| Formula | Case | Method | Remark | ε$_2$, the smaller in-plane principal strain relative to bulk (tensile positive) [%] | Algebraically larger principal in-plane strain from the bulk lattice, tensile positive [%] | Strain energy relieved by in-plane lattice relaxation [meV per cation] |
|---|---|---|---|---|---|---|
| vacuum-separated Hf$_{0.5}$Zr$_{0.5}$O$_2$ (111) slab containing 5 cation planes and constructed from the nonpolar orthorhombic structure (space group Pbcn) | indexed on a 4.9 × 5.7 × 5.2 Å cell, Hf and Zr in alternate planes, in-plane lattice relaxed, with areas as cut, bare | r²SCAN+rVV10 | not checked against measurements; the film left that phase as it relaxed, and what it became depends on the search | -15.06 | -5.45 | 205.8 |